wurtzite lithium chloride / r2SCAN+rVV10 / enthalpy of formation: -2.11 eV/atom [experimental value: LiCl (Fm-3m): formation enthalpy -408 kJ/mol, or -2.11 eV/atom (298 K)]
fresnoite-type Rb₂V₃O₈, element: Na / r2SCAN+U / mean binding energy of sodium atoms in the host's interstices: 0.90 eV / V_avg for Na intercalation: 0.90 V / ΔV/V0 on Na insertion: 0.1 % / inserted Na per f.u.: 0.5
C4N4Te [P212121], (111) surface / r2SCAN+rVV10 / γ_surf: 0.20 J/m²
Ca₂Pt₆Si₃ [P-62m] / DFT (r2SCAN) / shear strain at peak stress: 22 % / τ_ideal on (001) along [100]: 6.54 GPa
Na2BeF4 [P21/c] / diffusion Monte Carlo on cohesion (with LDA's fixed nodes, against r2SCAN) / DMC correction to the cohesive energy: -0.02 eV/atom
CsLuCdTe₃ [Cmcm], (010)-oriented surface / DFT (r2SCAN) / γ_surf: 0.19 J/m²
Ti₂InN MAX phase, spin-unpolarized / DFT (r2SCAN) / enthalpy of formation: -1.21 eV/atom
HfSb [Cmcm] / rev-vdW-DF2 / theoretical density: 10.96 g/cm^3 / E_hull (compound itself excluded from the hull): -95 meV/atom / N(EF): 0.59 per eV per atom
Cu₂ZnSiTeSe₃ [P1] / DFT (r2SCAN) / theoretical density: 5.42 g/cm^3 / E_hull (compound itself excluded from the hull): 22 meV/atom / cohesive energy (E_coh): 3.39 eV/atom
Lu2Mn2O7 [Fd-3m] / DFT (r2SCAN) / enthalpy of formation: -2.93 eV/atom
TiTaC₂ [P4/mmm] / DFT (r2SCAN) / shear modulus G: 229 GPa / elastic modulus: 549 GPa
SrIn₂I₈ [I422] / r2SCAN+rVV10 (remark: the crystal is unstable) / ΔE for release of solid I: 0.51 eV per I atom
VB₂O₄ [Pbcn] / r2SCAN+U / magnetic moment per atom: 0.00 μ_B/atom
TiZn2In [P4/mmm] / DFT (r2SCAN) / magnetic moment per atom: 0.00 μ_B/atom
Mg₃(BO₃)(OH)₂F [P2₁/m] / hybrid DFT (HSE06) / computed band gap Eg: 5.86 eV
CaPbF6 [Fm-3m] / DFT (r2SCAN) / theoretical density: 3.74 g/cm^3 / E_hull (compound itself excluded from the hull): 8 meV/atom / cohesive energy (E_coh): 4.17 eV/atom
AgMnF₆ [P-1] / hybrid DFT (HSE06) (remark: the magnetic order is undecided) / max. atomic moment: 2.46 Bohr magnetons / Js: 0.21 T / energy gain of the FM state over the most stable alternative spin configuration: -3 meV per magnetic atom
CsTaTe₃ [P6₃/mmc] / r2SCAN+rVV10 / magnetic moment per atom: 0.00 μ_B/atom
CaLaFeSnO₆ [Pc] / r2SCAN+rVV10 / B0: 175 GPa
CaAgF₃ [R3c] / DFT (r2SCAN) / enthalpy of formation: -2.94 eV/atom
Ag₂CdBr₄ [I-42m] / hybrid DFT (HSE06) / computed band gap Eg: 2.84 eV
ZrTi3N4 [Cmmm] / DFT (PBEsol) / magnetic moment per atom: 0.00 μ_B/atom
LaMo₂O₆ [P2₁] / r2SCAN+DMFT at 600 K / relative contribution of one type of magnetic ion to the states at the poorer band edge (DMFT): 40 %
HfMoSb₄ [Cm] / r2SCAN+rVV10 / enthalpy of formation: -0.26 eV/atom